Relaxed structures from a DFT study of an O vacancy near the interface of amorphous SiO2 on β-Ga2O3(-201)

They can include metastable forms and reference structures, such as a clean host or a free molecule. Learned potentials proposed many of the starting structures, and made any amorphous part.

A periodic cell (Ga120O311Si66, charge +1, net moment 1 μB), relaxed in HSE06:
497
Lattice="10.9108 10.5813 0 -10.2616 10.5813 0 0 0 27.0751" pbc="T T T"
Ga -6.293 6.748 0.116
Si -7.647 9.659 0.14
Ga 4.107 6.83 0.288
Ga -2.262 11.169 0.37
Ga 8.326 11.193 0.352
Ga -0.321 2.892 0.611
Ga 1.748 4.751 0.656
Ga 0.034 13.462 0.673
Ga 2.082 15.408 0.733
O -0.789 1.103 0.826
O 3.503 5.162 0.816
O -0.475 11.691 0.85
O 3.843 15.821 0.826
O -4.678 7.172 0.9
O 5.822 7.178 0.923
O -7.263 8.236 0.865
O -2.578 9.413 0.941
O 8.021 9.435 0.938
O 1.457 2.973 1
O -1.613 6.53 1.05
O -1.335 17.053 1.074
O 2.392 10.926 1.214
O 1.775 13.661 1.152
Ga 6.354 8.846 1.339
O 0.177 8.882 1.271
O 0.47 19.419 1.338
O 3.04 8.004 1.368
Ga -4.249 8.857 1.401
O -8.167 10.619 1.385
O -3.316 12.215 1.42
O 7.273 12.23 1.4
O -4.285 4.476 1.46
O 5.127 10.128 1.528
O -6.154 12.952 1.53
O 4.452 12.98 1.486
O -3.967 15.045 1.481
O -1.498 3.844 1.58
O -1.189 14.403 1.606
O 0.851 5.955 1.696
O -5.497 10.13 1.653
O 1.144 16.61 1.74
Ga -10.108 10.687 2.228
Ga -5.713 14.691 2.213
Ga 4.899 14.677 2.226
Ga -3.133 3.235 2.303
Ga -3.974 6.097 2.332
Ga -1.552 8.471 2.28
Ga 0.48 10.663 2.29
Ga 5.651 11.806 2.336
Ga -2.823 13.801 2.321
Ga -3.676 16.681 2.329
Ga -1.288 19.116 2.347
Ga 1.489 7.544 2.41
Ga 3.516 9.62 2.413
Ga -4.915 11.823 2.372
Ga -7.797 12.737 2.426
Ga 2.811 12.686 2.41
Ga -0.883 5.46 2.527
Ga -0.607 15.995 2.54
Ga 1.519 18.11 2.732
Ga -7.043 9.75 2.785
O -3.386 8 3.007
O 7.196 8.018 2.997
O 0.795 1.541 3.266
O 1.71 9.322 3.322
O -1.057 10.057 3.271
O 9.558 10.09 3.285
O 1.111 12.122 3.306
O 2.947 3.738 3.367
O -2.622 5.311 3.449
O -5.49 5.679 3.381
O 5.07 5.692 3.376
O -0.553 7.285 3.41
O -8.841 9.217 3.443
O 3.32 14.271 3.401
O 3.81 11.336 3.462
O -4.474 13.454 3.482
O 6.121 13.457 3.46
O -2.314 15.91 3.471
O -0.263 17.897 3.487
O 6.71 10.684 3.632
O -6.798 11.426 3.598
O -2.041 2.279 3.657
O 0.137 4.375 3.731
O -6.017 8.493 3.702
O 4.542 8.546 3.666
O -3.892 10.67 3.676
O -1.731 12.852 3.678
O 0.46 14.964 3.745
O 2.32 6.562 3.792
O 2.682 17.083 3.765
Ga -0.351 2.686 4.21
Ga 1.829 4.857 4.249
Ga -2.219 11.179 4.198
Ga 8.362 11.205 4.197
Ga -0.035 13.262 4.216
Ga -6.519 6.828 4.307
Ga 4.047 6.885 4.268
Ga -4.346 9.024 4.311
Ga 6.178 9.071 4.276
Ga 2.177 15.372 4.262
Ga 1.544 9.419 5.225
Ga -2.811 5.226 5.297
Ga -0.655 7.325 5.282
Ga -9.049 9.41 5.349
Ga 3.737 11.516 5.311
Ga -4.659 13.658 5.293
Ga 5.921 13.658 5.272
Ga -2.498 15.8 5.315
Ga -6.842 11.547 5.446
Ga -0.354 17.892 5.385
O 1.023 7.772 5.847
O 3.22 9.834 5.837
O -3.302 3.553 5.86
O -1.123 5.652 5.883
O -7.345 9.828 5.859
O -5.142 11.992 5.923
O 5.424 11.982 5.867
O -2.972 14.127 5.879
O -0.805 16.207 5.905
O 1.357 18.308 5.856
O -4.007 6.416 6.025
O 6.581 6.417 6.033
O -1.869 8.512 5.992
O 8.714 8.524 6.021
O 0.383 10.615 6.014
O -0.49 2.808 6.078
O 1.678 4.923 6.108
O -6.737 7.013 6.127
O 3.852 7.026 6.108
O -4.571 9.154 6.113
O 6.014 9.168 6.093
O -10.21 10.624 6.053
O -2.362 11.291 6.07
O 8.22 11.302 6.064
O -8.021 12.745 6.134
O 2.586 12.721 6.088
O -0.161 13.387 6.083
O -5.826 14.831 6.091
O 4.765 14.833 6.087
O 2.01 15.486 6.112
Ga -1.19 10.036 7.043
Ga 0.68 1.583 7.134
Ga -2.293 2.469 7.084
Ga -0.085 4.556 7.115
Ga -5.527 5.78 7.12
Ga 5.05 5.791 7.108
Ga 2.076 6.674 7.088
Ga -3.382 7.917 7.123
Ga 7.184 7.927 7.125
Ga 4.226 8.803 7.126
Ga 9.372 10.055 7.077
Ga 6.409 10.949 7.141
Ga 1.026 12.134 7.091
Ga -1.956 13.036 7.094
Ga 3.224 14.239 7.133
Ga 0.247 15.109 7.13
Ga 2.413 17.225 7.118
Ga 2.891 3.69 7.151
Ga -6.34 8.792 7.156
Ga -4.151 10.942 7.169
O -1.096 1.231 8.109
O 3.271 5.418 8.128
O 0.53 6.092 8.119
O -5.141 7.541 8.111
O 5.441 7.551 8.099
O -7.917 8.207 8.099
O 2.674 8.206 8.098
O -2.971 9.672 8.097
O 7.607 9.686 8.093
O -5.74 10.365 8.122
O 4.843 10.361 8.111
O -0.758 11.799 8.096
O 3.601 15.986 8.136
O 0.851 16.661 8.125
O 1.088 3.329 8.178
O -1.643 3.96 8.157
O -0.176 8.949 8.248
O -3.477 12.462 8.191
O 7.093 12.466 8.162
O 1.431 13.892 8.167
O -1.312 14.529 8.174
O 0.156 19.524 8.245
O -4.482 4.716 8.325
O -2.335 6.812 8.295
O -8.555 11.064 8.33
O 2.029 11.065 8.323
O -4.16 15.301 8.32
O -2.009 17.395 8.289
O -6.338 13.195 8.391
O 4.251 13.188 8.383
Ga -0.648 7.282 8.839
Ga -0.324 17.858 8.845
Ga -2.809 5.15 8.922
Ga -9.076 9.392 8.878
Ga 1.509 9.392 8.862
Ga -2.485 15.731 8.915
Ga -6.886 11.532 8.998
Ga 3.698 11.525 8.983
Ga 5.924 13.645 8.979
Ga -4.66 13.651 8.981
Ga -0.908 11.914 9.94
Ga -1.232 1.333 9.958
Ga 3.13 5.52 9.987
Ga -5.312 7.662 9.98
Ga 5.272 7.663 9.966
Ga -3.153 9.812 9.972
Ga 7.433 9.812 9.968
Ga 1.281 13.999 10.047
Ga 3.459 16.094 9.995
Ga 0.953 3.426 10.058
O -3.589 8.083 10.408
O 6.997 8.081 10.397
O -1.43 10.241 10.406
O 9.162 10.234 10.397
O -5.758 5.957 10.474
O 4.825 5.96 10.469
O 0.425 1.765 10.582
O 2.636 3.873 10.617
O 0.744 12.345 10.581
O 2.961 14.447 10.615
O -0.766 7.301 10.686
O -6.401 8.912 10.685
O 4.188 8.914 10.678
O 1.315 9.41 10.692
O -0.436 17.882 10.689
O 1.642 19.989 10.702
O -2.92 5.198 10.789
O 2.027 6.765 10.759
O -4.285 10.943 10.823
O 6.306 10.943 10.818
O -7.114 11.723 10.803
O 3.474 11.72 10.792
O -4.632 13.821 10.832
O 5.961 13.816 10.826
O -2.59 15.78 10.783
O 2.358 17.343 10.766
O -0.231 4.572 10.939
O 0.102 15.152 10.933
O -1.941 12.864 11.265
O 8.648 12.861 11.274
Ga -2.609 7.035 11.62
Ga -0.363 9.168 11.613
Ga -2.285 17.614 11.613
Ga -0.038 19.748 11.617
Ga 0.497 6.18 11.689
Ga -7.886 8.363 11.749
Ga 2.698 8.366 11.734
Ga 0.824 16.757 11.692
Ga -4.527 15.5 11.816
Ga 6.07 15.498 11.812
Ga -8.77 11.281 11.922
Ga 1.813 11.278 11.912
Ga -1.817 4.134 11.996
Ga 4.664 10.448 11.955
Ga -5.921 10.45 11.964
Ga -3.839 12.418 11.978
Ga 6.749 12.413 11.974
Ga -6.721 13.381 12.032
Ga 3.867 13.372 12.021
Ga -1.489 14.716 11.986
O -1.942 8.649 12.46
O 8.641 8.65 12.452
O -4.22 6.476 12.634
O 6.368 6.475 12.622
O 0.117 10.75 12.635
O 10.702 10.751 12.636
O -7.646 9.997 12.689
O 2.939 9.997 12.68
O 4.191 4.422 12.84
O 0.686 7.855 12.823
O -5.5 12.168 12.784
O 5.088 12.163 12.778
O 4.524 14.993 12.823
O 1.015 18.434 12.829
O 1.926 2.307 12.933
Ga -1.141 11.989 12.926
Ga 9.447 11.987 12.947
O 2.252 12.884 12.927
O -1.295 16.53 12.945
O 1.422 5.152 13.006
O -1.625 5.946 12.951
O -6.93 7.274 13.003
O 3.654 7.276 12.986
O 1.748 15.732 13.01
O -4.883 9.37 13.178
O 5.702 9.369 13.171
O -3.282 14.272 13.169
O 7.313 14.269 13.161
O -0.896 3.098 13.349
O -2.781 11.322 13.336
O 7.804 11.319 13.34
O -0.573 13.68 13.34
Ga -3.109 9.511 13.54
Ga 7.476 9.507 13.538
Ga 3.087 5.69 13.598
Ga 3.423 16.255 13.581
Ga 0.843 3.541 13.738
Ga -5.204 7.64 13.727
Ga 5.38 7.637 13.705
Ga 1.166 14.117 13.733
Si -2.183 6.572 14.422
Si -1.852 17.153 14.418
O 7.386 7.847 14.519
O -3.2 7.852 14.532
Si 0.545 7.88 14.454
Si 0.874 18.458 14.461
Si -3.601 3.863 14.815
Si -3.276 14.453 14.825
O 0.835 9.382 14.931
O 1.173 19.957 14.936
O 1.666 6.861 15.031
O -0.812 7.211 15.04
O -0.489 17.8 15.042
O 1.983 17.442 15.055
O -2.807 5.253 15.16
O -2.461 15.832 15.159
O 0.751 4.197 15.442
O -5.759 7.283 15.415
O 4.824 7.257 15.388
O 1.068 14.769 15.438
O -2.621 13.131 15.516
O 7.979 13.135 15.512
O 5.809 14.528 15.453
O -4.762 14.58 15.488
O -1.037 10.971 15.624
O 9.574 10.985 15.604
O 3.47 15.729 15.6
O 3.136 5.165 15.656
Si 1.497 5.51 15.941
Si 1.835 16.072 15.932
Si 0.459 10.442 16.083
Si -10.1 10.46 16.067
O 1.147 1.168 16.202
O 1.438 11.729 16.272
Si 4.185 4.106 16.398
Si -2.186 11.853 16.396
Si 8.428 11.86 16.388
O -6.991 13.363 16.391
O 3.524 13.366 16.378
Si 4.491 14.65 16.354
Si 4.85 8.055 16.745
Si -5.751 8.053 16.787
O 3.897 9.388 16.82
O -6.713 9.38 16.878
O -3.442 10.955 16.897
O 7.182 10.956 16.898
O 6.372 8.515 17.126
O -4.239 8.515 17.203
Si -8.159 12.608 17.218
O 0.904 5.993 17.334
Si 2.414 12.59 17.266
O 0.507 9.554 17.416
O 1.309 16.497 17.367
O 0.861 20.194 17.427
O -1.671 1.737 17.693
O -1.391 12.297 17.718
O 4.488 4.592 17.919
O 4.806 15.126 17.868
O -6.356 7.12 17.983
O 4.255 7.16 17.974
Si -3.876 9.845 18.033
Si 6.733 9.817 17.998
O 1.261 3.022 18.182
O -2.451 4.154 18.201
O 3.325 11.648 18.18
O -7.33 11.652 18.192
O -2.225 14.7 18.175
Si -6.819 10.145 18.313
Si 3.796 10.127 18.268
O 1.599 13.532 18.306
Si 0.134 6.315 18.72
O -1.486 6.474 18.691
Si 0.515 16.842 18.734
O -1.105 16.969 18.653
Si 4.888 5.93 18.784
O -4.137 6.088 18.794
O -5.266 10.209 18.843
O 5.343 10.158 18.811
Si 5.176 16.447 18.761
O -3.774 16.728 18.773
Si -2.104 2.731 18.867
Si 0.993 9.222 18.919
Si -1.848 13.301 18.875
Si 1.301 19.802 18.929
O 7.954 9.542 19.032
Si -2.695 5.476 19.103
O 2.579 9.457 19.126
O -2.632 9.601 19.054
Si -2.363 16.041 19.07
O -8.029 9.469 19.184
O 1.063 18.247 19.248
O 0.735 7.68 19.282
Si 0.646 3.485 19.613
O -3.197 12.758 19.605
O 7.442 12.784 19.568
O 0.49 5.086 19.679
Si 0.935 14.029 19.708
O 0.88 15.643 19.734
O -0.816 2.819 19.835
O -0.032 10.121 19.804
O -0.564 13.436 19.839
O 0.246 20.658 19.821
O 4.348 5.941 20.308
Si -1.57 9.833 20.264
Si 8.971 9.788 20.276
O 4.578 16.373 20.256
O -2.352 15.57 20.616
O -2.692 5.002 20.652
O 1.572 3.127 20.85
O 1.719 13.614 21.035
O 8.422 11.026 21.14
O -2.061 11.079 21.144
Si -3.265 12.135 21.111
Si 7.284 12.151 21.059
O -1.468 8.579 21.285
O 5.82 11.507 21.272
O -1.204 19.127 21.314
O -4.656 11.387 21.441
O -7.185 10.32 21.741
O 3.341 10.3 21.715
Si 4.443 5.646 21.912
Si 4.677 16.128 21.861
Si -3.31 4.369 22.013
O -6.596 12.954 22.003
Si -2.935 14.96 22
O -2.905 13.348 22.104
O 7.665 13.335 22.085
O 6.028 15.285 22.135
Si 2.439 3.384 22.182
Si 4.476 11.418 22.162
Si -6.077 11.458 22.207
O 3.852 12.884 22.197
O -4.488 15.352 22.152
O 3.084 4.853 22.304
Si 2.632 13.91 22.326
O 3.319 15.37 22.321
O 1.214 19.363 22.436
O 0.921 8.817 22.488
O -9.403 11.323 22.518
Si -8.555 9.959 22.625
Si -0.716 8.66 22.724
Si -0.412 19.213 22.733
O -6.092 6.882 22.763
Si 2.192 9.795 22.799
O 4.561 6.923 22.905
O -1.963 15.526 23.144
O -2.395 4.954 23.2
Si 0.232 1.984 23.347
O 1.541 11.173 23.3
O 1.476 3.063 23.468
O -1.148 7.312 23.506
O -1.285 9.967 23.51
O 9.339 9.965 23.524
O -0.88 17.907 23.573
O 4.903 11.095 23.686
O 1.758 13.683 23.7
O -5.87 11.316 23.814
O 3.079 9.197 24.007
Si -2.305 6.311 24.069
O -3.773 6.953 24.055
O -7.887 9.646 24.056
Si -1.963 16.811 24.113
O 6.778 6.702 24.228
Si -5.353 7.262 24.171
Si 5.256 7.204 24.374
O -5.37 8.863 24.351
Si 1.236 12.305 24.381
Si 4.405 9.907 24.641
Si -6.417 10.037 24.615
O 5.531 8.783 24.693
O -0.339 12.158 24.726
O -0.295 1.342 24.777
Si -1.268 10.807 24.886
Si 9.447 10.761 24.924
O -6.117 6.594 25.413
O -1.931 5.909 25.58
O 4.331 6.663 25.568
O 8.176 11.44 25.629
O -1.568 16.336 25.593
O -2.584 11.298 25.653
O 1.972 12.03 25.817
O -0.694 9.693 25.941
O 9.775 9.57 25.989
O 4.061 10.498 26.11
O -6.56 10.285 26.21
O 0.231 7.229 26.311
O -8.934 9.337 26.329
O 1.782 9.394 26.318
O 0.51 17.736 26.354
O 0.079 4.645 26.691
Si -0.834 6.058 26.738
Si 0.363 8.78 26.695
Si 2.566 10.766 26.657
Si 0.593 19.277 26.747
O 0.432 15.192 26.765
Si -0.534 16.559 26.783

A periodic cell (Ga120O311Si66), relaxed in HSE06:
497
Lattice="10.9108 10.5813 0 -10.2616 10.5813 0 0 0 27.0751" pbc="T T T"
Ga -6.248 6.709 0.105
Si -7.664 9.578 0.086
Ga 4.086 6.867 0.338
Ga -2.232 11.193 0.344
Ga 8.359 11.16 0.377
Ga 1.806 4.755 0.655
Ga 0.05 13.514 0.655
Ga 2.111 15.447 0.721
O -0.783 1.056 0.793
O -7.265 8.172 0.838
O -0.462 11.749 0.846
O 3.881 15.805 0.839
O 3.558 5.179 0.862
O -4.629 7.159 0.874
O 5.818 7.195 0.932
O -2.537 9.426 0.904
O 8.042 9.386 0.9
O 1.487 2.983 0.964
O -1.507 6.534 0.984
O 1.787 13.707 1.14
O -1.355 17.075 1.096
O 2.412 10.991 1.218
O -1.31 3.749 1.276
Ga 6.364 8.861 1.333
O 0.197 8.965 1.258
O -8.14 10.57 1.317
O 0.436 19.478 1.256
O -4.206 4.448 1.429
O 3.024 8.033 1.412
Ga -4.203 8.852 1.358
O -3.288 12.222 1.414
O 7.3 12.201 1.415
O 5.139 10.14 1.542
O -6.12 12.963 1.511
O 4.47 12.984 1.462
O -3.936 15.064 1.486
O -5.449 10.12 1.627
O -1.168 14.437 1.606
O 0.928 5.951 1.731
O 1.154 16.669 1.683
Ga -2.931 3.221 2.065
Ga 0.13 0.143 2.16
Ga 4.976 14.644 2.244
Ga -5.685 14.7 2.214
Ga -0.799 5.318 2.332
Ga -3.902 6.079 2.289
Ga -1.508 8.493 2.262
Ga 0.491 10.708 2.288
Ga 5.673 11.832 2.348
Ga -2.802 13.812 2.309
Ga -3.652 16.702 2.332
Ga -1.261 19.118 2.321
Ga 3.529 9.637 2.432
Ga -4.9 11.824 2.352
Ga 2.832 12.709 2.392
Ga -7.791 12.761 2.368
Ga 1.461 7.564 2.469
Ga -0.59 16.027 2.538
Ga -7.018 9.754 2.725
Ga 1.567 18.121 2.704
O -3.338 8.008 2.978
O 7.214 8.034 2.999
O 0.849 1.499 3.257
O -2.506 5.302 3.345
O 1.725 9.364 3.338
O -1.049 10.102 3.256
O 9.565 10.101 3.271
O 1.125 12.162 3.303
O 2.973 3.732 3.365
O -5.416 5.677 3.356
O 5.107 5.701 3.399
O -0.459 7.362 3.377
O -8.804 9.204 3.408
O 6.089 13.454 3.449
O 3.347 14.273 3.403
O -6.763 11.424 3.55
O 3.816 11.352 3.466
O -4.453 13.463 3.475
O -2.288 15.94 3.481
O -0.223 17.915 3.469
O -2.005 2.32 3.577
O 6.72 10.703 3.641
O 0.154 4.365 3.696
O -5.993 8.494 3.665
O 4.559 8.563 3.687
O -3.877 10.689 3.671
O -1.721 12.888 3.684
O 0.486 15 3.733
O 2.723 17.074 3.734
O 2.343 6.581 3.828
Ga -0.304 2.667 4.147
Ga 8.377 11.25 4.146
Ga 1.841 4.864 4.213
Ga -2.208 11.208 4.185
Ga -0.021 13.299 4.206
Ga -6.474 6.823 4.263
Ga 4.074 6.895 4.273
Ga -4.323 9.029 4.268
Ga 6.205 9.083 4.275
Ga 2.21 15.376 4.255
Ga -2.755 5.211 5.199
Ga -0.616 7.336 5.232
Ga 1.566 9.439 5.231
Ga 5.939 13.662 5.243
Ga -9.019 9.412 5.303
Ga 3.756 11.532 5.307
Ga -4.642 13.671 5.281
Ga -2.483 15.815 5.316
Ga -6.82 11.552 5.393
Ga -0.329 17.901 5.365
O -3.274 3.562 5.816
O -1.092 5.666 5.843
O -7.32 9.836 5.83
O 1.385 18.313 5.835
O 1.042 7.795 5.861
O 3.238 9.855 5.856
O -5.128 12.002 5.91
O 5.438 11.996 5.88
O -2.961 14.143 5.885
O -0.788 16.223 5.907
O -0.463 2.802 6.033
O -3.953 6.399 5.974
O 6.6 6.426 6.048
O -1.831 8.516 5.975
O 8.736 8.524 6.021
O -10.178 10.615 6.036
O 0.401 10.632 6.023
O 8.251 11.32 6.029
O 1.696 4.925 6.087
O -6.702 7.01 6.091
O 3.874 7.039 6.119
O -4.541 9.149 6.079
O 6.036 9.18 6.097
O -2.345 11.305 6.064
O -7.991 12.742 6.116
O 2.604 12.731 6.099
O -0.145 13.406 6.08
O -5.804 14.84 6.093
O 4.788 14.835 6.079
O 2.029 15.494 6.105
Ga -2.267 2.475 7.039
Ga -1.171 10.04 7.03
Ga 9.397 10.063 7.045
Ga 0.704 1.582 7.098
Ga 2.907 3.692 7.129
Ga -0.061 4.561 7.071
Ga -5.485 5.782 7.077
Ga 5.066 5.8 7.11
Ga 2.095 6.683 7.076
Ga -3.347 7.908 7.073
Ga 7.203 7.939 7.125
Ga -6.312 8.792 7.115
Ga 4.244 8.814 7.131
Ga -4.131 10.947 7.145
Ga 6.428 10.958 7.132
Ga 1.041 12.148 7.092
Ga -1.942 13.047 7.09
Ga 3.248 14.251 7.127
Ga 0.262 15.123 7.126
Ga 2.438 17.23 7.096
O -1.074 1.234 8.082
O -1.616 3.964 8.12
O 3.282 5.423 8.123
O 0.548 6.092 8.106
O -5.111 7.535 8.074
O 5.458 7.564 8.107
O -7.887 8.21 8.075
O 2.692 8.212 8.11
O -2.953 9.675 8.076
O 7.628 9.703 8.086
O -5.717 10.36 8.103
O 4.866 10.369 8.125
O -0.747 11.812 8.095
O 7.122 12.479 8.146
O 3.617 15.993 8.12
O 0.872 16.674 8.12
O 1.106 3.329 8.154
O -3.464 12.467 8.188
O 1.439 13.903 8.169
O -1.299 14.541 8.178
O 0.171 19.533 8.237
O -4.461 4.724 8.308
O -2.315 6.82 8.28
O -0.164 8.963 8.257
O -8.539 11.068 8.316
O 2.039 11.078 8.335
O -4.151 15.312 8.33
O -1.996 17.408 8.301
O -6.326 13.2 8.384
O 4.266 13.201 8.39
Ga -0.627 7.284 8.823
Ga -0.306 17.869 8.84
Ga -2.782 5.151 8.889
Ga -9.054 9.393 8.854
Ga 1.524 9.4 8.865
Ga -2.474 15.741 8.916
Ga -6.867 11.531 8.973
Ga 3.714 11.536 8.982
Ga -4.649 13.655 8.974
Ga 5.948 13.653 8.963
Ga -1.219 1.334 9.926
Ga -5.301 7.659 9.94
Ga -3.146 9.811 9.946
Ga -0.909 11.918 9.935
Ga 0.966 3.427 10.03
Ga 3.139 5.527 9.979
Ga 5.281 7.674 9.97
Ga 7.438 9.828 9.959
Ga 1.279 14.003 10.045
Ga 3.46 16.096 9.974
O -3.584 8.084 10.395
O 7.003 8.099 10.406
O -1.43 10.247 10.411
O 9.168 10.244 10.398
O -5.757 5.962 10.455
O 4.829 5.971 10.476
O 0.432 1.77 10.569
O 2.642 3.88 10.612
O 0.739 12.352 10.589
O 2.959 14.456 10.616
O -0.752 7.301 10.678
O -6.389 8.905 10.663
O 4.197 8.918 10.695
O 1.323 9.413 10.7
O -0.429 17.888 10.69
O 1.65 19.985 10.685
O -2.9 5.195 10.762
O 2.042 6.768 10.774
O -4.277 10.94 10.81
O 6.315 10.954 10.828
O -7.105 11.723 10.784
O 3.475 11.726 10.794
O -4.628 13.827 10.829
O 5.97 13.823 10.816
O -2.589 15.79 10.789
O 2.36 17.343 10.756
O -0.21 4.574 10.928
O 0.104 15.156 10.942
O -1.944 12.869 11.267
O 8.663 12.867 11.254
Ga -2.6 7.026 11.596
Ga -0.36 9.166 11.611
Ga -2.284 17.623 11.617
Ga -0.03 19.748 11.608
Ga 0.508 6.181 11.689
Ga -7.876 8.363 11.726
Ga 2.708 8.369 11.748
Ga 0.832 16.763 11.692
Ga -4.524 15.508 11.82
Ga 6.058 15.499 11.791
Ga -5.914 10.449 11.94
Ga -8.761 11.284 11.905
Ga 1.813 11.277 11.911
Ga -1.8 4.132 11.969
Ga 4.669 10.455 11.959
Ga -3.838 12.416 11.964
Ga 6.751 12.432 11.986
Ga -6.717 13.384 12.02
Ga 3.859 13.377 12.021
Ga -1.491 14.723 11.99
O -1.939 8.636 12.454
O 8.651 8.652 12.461
O -4.215 6.462 12.614
O 6.363 6.487 12.634
O 0.117 10.747 12.642
O 10.715 10.751 12.628
O -7.637 9.997 12.668
O 2.942 10.003 12.689
O 4.192 4.422 12.84
O 0.679 7.852 12.84
O -5.498 12.165 12.771
O 5.084 12.173 12.78
O 4.52 15.001 12.823
O 1.017 18.437 12.837
O 1.929 2.311 12.929
O -1.633 5.929 12.939
Ga -1.142 11.987 12.922
Ga 9.456 11.99 12.908
O 2.247 12.888 12.929
O 1.42 5.155 13.021
O -6.934 7.271 12.987
O 3.652 7.281 13.015
O 1.747 15.739 13.019
O -1.305 16.532 12.954
O -4.885 9.363 13.161
O 5.701 9.379 13.186
O 7.299 14.226 13.163
O -3.296 14.281 13.179
O -0.892 3.098 13.339
O -2.782 11.315 13.329
O 7.818 11.324 13.333
O -0.58 13.68 13.341
Ga -3.112 9.502 13.521
Ga 7.479 9.515 13.532
Ga 3.09 5.686 13.603
Ga 3.42 16.262 13.597
Ga 0.843 3.541 13.748
Ga -5.202 7.63 13.702
Ga 5.38 7.648 13.737
Ga 1.159 14.121 13.73
Si -2.206 6.545 14.408
Si -1.866 17.159 14.422
O -3.217 7.832 14.51
Si 0.519 7.865 14.471
O 7.374 7.856 14.529
Si 0.867 18.465 14.469
Si -3.622 3.825 14.817
Si -3.299 14.461 14.834
O -0.838 7.179 15.04
O 0.787 9.363 14.975
O -0.502 17.809 15.044
O 1.17 19.962 14.954
O -2.836 5.226 15.144
O 1.643 6.862 15.065
O 1.966 17.441 15.076
O -2.484 15.842 15.169
O -5.794 7.256 15.378
O 4.8 7.281 15.421
O 1.045 14.765 15.437
O 0.74 4.199 15.458
O -2.647 13.139 15.525
O 7.961 13.105 15.536
O 5.782 14.496 15.454
O -4.783 14.578 15.513
O -1.055 10.999 15.642
O 3.444 15.725 15.629
O 3.13 5.16 15.659
O 9.551 10.933 15.658
Si 1.799 16.069 15.948
Si 1.494 5.506 15.965
Si -10.109 10.44 16.112
Si 0.42 10.436 16.117
O 1.115 1.167 16.273
O 1.431 11.697 16.306
Si 4.164 4.104 16.425
Si 8.413 11.834 16.425
Si -2.217 11.863 16.409
O -7.024 13.368 16.439
O 3.48 13.369 16.4
Si 4.469 14.636 16.364
Si -5.778 8.023 16.753
Si 4.807 8.056 16.792
O -6.74 9.346 16.873
O 3.841 9.382 16.88
O -3.464 10.938 16.883
O 7.157 10.953 16.957
O -4.26 8.492 17.128
O 6.329 8.512 17.174
Si -8.167 12.59 17.284
Si 2.388 12.579 17.297
O 0.958 5.968 17.39
O 1.213 16.485 17.369
O 0.407 9.576 17.469
O 0.897 20.148 17.455
O -1.657 1.711 17.716
O -1.46 12.315 17.749
O 4.455 4.593 17.947
O 4.814 15.104 17.875
O -6.355 7.09 17.962
O 4.2 7.156 18.014
Si -3.889 9.796 17.989
Si 6.698 9.809 18.052
O -2.455 4.12 18.172
O -7.31 11.609 18.207
O 3.333 11.671 18.212
O -2.276 14.718 18.248
O 1.297 2.981 18.309
Si -6.817 10.097 18.318
Si 3.744 10.134 18.323
O 1.531 13.492 18.329
O -4.105 6.089 18.718
O -1.448 6.42 18.686
Si 5.21 16.434 18.743
Si 4.809 5.925 18.845
Si 0.171 6.297 18.769
O -5.26 10.142 18.834
Si 0.452 16.824 18.762
O -1.172 16.975 18.758
Si -2.099 2.717 18.876
O 5.298 10.135 18.863
Si -1.926 13.298 18.923
O -3.852 16.736 18.869
Si 0.887 9.264 18.98
O -2.65 9.506 18.997
Si 1.326 19.761 18.965
Si -2.683 5.449 19.065
O 7.935 9.524 19.07
O -8.001 9.422 19.222
O 2.476 9.528 19.166
Si -2.44 16.044 19.162
O 0.691 7.704 19.322
O 1.061 18.207 19.277
O -3.306 12.753 19.593
O 7.449 12.762 19.571
Si 0.655 3.469 19.724
O 0.547 5.082 19.748
Si 0.87 13.996 19.732
O 0.816 15.608 19.74
O 0.263 20.62 19.84
O -0.833 2.84 19.865
O -0.171 10.156 19.859
O -0.633 13.402 19.89
O 4.206 5.908 20.348
Si -1.718 9.809 20.293
Si 8.987 9.759 20.291
O 4.673 16.377 20.258
O -2.713 4.978 20.609
O -2.486 15.54 20.698
O 1.5 3.072 21.018
O 1.694 13.614 21.045
O 8.479 11.023 21.137
Si -3.569 12.13 21.082
Si 7.321 12.128 21.065
O -2.489 10.934 21.153
O -1.511 8.572 21.317
O 5.862 11.474 21.281
O -5.105 11.655 21.339
O -1.192 19.099 21.331
O 3.362 10.305 21.708
Si 4.751 16.12 21.864
Si -3.253 4.341 22.001
Si 4.255 5.633 21.969
O -7.725 10.734 22.013
Si 4.501 11.421 22.147
O 3.878 12.889 22.121
O -3.106 13.292 22.1
O 7.701 13.311 22.082
Si -3.125 14.909 22.055
O -4.686 15.302 22.19
O 6.086 15.258 22.166
Si 2.667 13.922 22.294
O 3.368 15.375 22.273
O 2.83 4.955 22.385
Si -6.372 11.621 22.381
Si 2.137 3.483 22.453
O 0.928 8.861 22.46
O -6.839 13.124 22.643
Si -0.703 8.684 22.725
O -6.005 6.863 22.776
Si 2.2 9.832 22.793
O 4.458 6.922 22.937
Si -0.696 19.253 22.873
O 0.875 19.812 22.897
O -2.235 4.904 23.114
Si -8.676 10.096 23.231
O -2.152 15.436 23.218
O 1.555 11.222 23.274
O -1.095 7.324 23.502
O -1.257 10.008 23.497
O 1.016 3.252 23.624
O 8.618 9.779 23.581
O -1.017 17.826 23.581
O 4.908 11.13 23.68
O 1.823 13.722 23.687
O -5.803 11.093 23.796
Si -2.189 6.236 24.029
O -3.696 6.754 24.018
O -7.602 9.136 23.973
O 3.068 9.256 24.02
O -1.084 1.456 24.164
Si -5.241 7.147 24.197
O -8.943 11.341 24.247
Si -2.094 16.739 24.166
O 6.656 6.647 24.294
Si 5.156 7.216 24.404
Si 1.26 12.356 24.36
O -5.089 8.728 24.498
Si 0.373 2.067 24.605
Si -6.262 9.799 24.617
Si 4.409 9.953 24.648
O 5.495 8.79 24.687
O -0.327 12.247 24.659
Si 8.992 10.783 24.783
Si -1.249 10.894 24.851
O -6.052 6.479 25.409
O -1.811 5.845 25.532
O 4.219 6.724 25.607
O -2.566 11.37 25.626
O -1.658 16.268 25.638
O 7.833 11.337 25.726
O 9.826 9.789 25.813
O 1.973 12.084 25.806
O -0.631 9.849 25.939
O 4.09 10.58 26.106
O 0.231 7.386 26.231
O -6.527 10.144 26.178
O -8.941 9.271 26.257
O 1.834 9.464 26.332
O 0.301 17.854 26.263
O 0.339 4.854 26.558
Si -0.702 6.122 26.66
Si 0.395 8.896 26.688
Si 2.599 10.844 26.663
Si 0.501 19.391 26.652
O 0.44 15.268 26.751
Si -0.586 16.597 26.776
Ga -0.113 2.752 27.06
